crystal; symmetry; functional; formation energy from the elements [eV per atom]
Cu3ScIn2O6; C2/m; AM05; -1.48